We ran mTASK on Ge2IrMg4Rh (11-20) (space group P-6m2) (10.7 Å thick layer) and found that its E_vac − EF is 3.8 eV.
We ran r2SCAN+SOC on In3Ir2Mg3Pt (10-10) (space group P-62m) (6.6 Å thick layer) and found that its E_vac − EF is 4.3 eV.
When the (110) surface of Ti6N5 (space group C2/m) (4.3 Å film) is calculated with HSE06 hybrid DFT, the E_vac − EF is 3.3 eV.
We ran SCAN+rVV10 on a (100)-cut slab of Ni2Si (dinickel silicide) (thickness ~8 Å, Co replacing the outermost Ni atoms) and found that its E_vac − EF is 4.7 eV.
We ran HISS on AlTe2Y6 (10-10) (space group P-62m) (14.2 Å thick layer) and found that its E_vac − EF is 3.0 eV.
We ran r2SCAN meta-GGA on Ni9W4 (10-11) (space group R-3m) (3.9 Å thick layer) and found that its E_vac − EF is 4.8 eV.
When the (010) surface of Sr2AgGe2 (space group C2/m) (9.3 Å film) is calculated with r2SCAN+D3(BJ), the E_vac − EF is 2.9 eV.
We ran r2SCAN meta-GGA on N5Zr4 (100) (space group I4/m) (14.4 Å thick layer) and found that its E_vac − EF is 2.2 eV.
When Al3Hf3Pd2Rh (10-10) (space group P-62m) (12.4 Å thick layer) is calculated with r2SCAN meta-GGA, the E_vac − EF is 3.9 eV.
We ran HSE06 hybrid DFT on eta-AuSn4 (010) (space group Ccce) (11.8 Å thick layer) and found that its E_vac − EF is 4.1 eV.
When NbRh (100) (space group Pmma) (6.8 Å thick layer) is calculated with HSE06 hybrid DFT, the E_vac − EF is 4.5 eV.
When a (010) slab of Fe3B (triiron boride) (space group Pnma) (9.8 Å thick layer) is calculated with HSE12s (remark: doubtful), the E_vac − EF is 3.7 eV.